Simulation summary

At the rev-vdW-DF2 level, a parallel bilayer of CdI2-type ZnBr2 on GaSe in AbbA CaB stacking (stacking order: bottom → top, anions: uppercase, in-plane lattices: strained to match) (remark: not checked against measurements; sensitive to the choice of valence shells) shows a total energy with respect to AbbA BcA stacking of 1.14 meV per unit cell and an interlayer spacing d (between the facing atomic planes) of 3.245 Å.